First-principles data

formula; symmetry; method; volume [Å³ per atom]
Cu2SiSe3; Imm2; PBEsol; 20
TiPtAuCu; I-4m2; EAM (force field); 15